Computed values

Q: What does B3LYP-D4/C-PCM with no outer waters give for [VOF3(HF)(H2O)](aq) (distorted octahedron, spin multiplicity 1)?
A: The shortest bond length from V to F is 1.766 Å, the longest bond length from V to F is 1.781 Å, the bond length from V to HF is 2.688 Å, the bond length from V to oxo is 1.557 Å and the bond length from V to water is 2.092 Å.